First-principles data

formula, case, method, remark, Arrhenius activation energy of desorption of the gaseous product (250 °C) [eV], log10 of the rate constant of desorption of the gaseous product in s⁻¹ (250 °C)
methylated amorphous SiO2 with 2.8 Si-CH3/nm² and 1.4 OH/nm² (model of SiOCH), "reaction OH* + HexSH → C6H13S* + H2O (HexSH = hexanethiol), 1.45 nm² cell, gas at 10 Pa", transition-state theory on HSE06-D3(BJ)//r2SCAN+rVV10, not checked against measurements; one patch of a glass that a learned potential made; the slab may have a lower form, 0.24, 12.1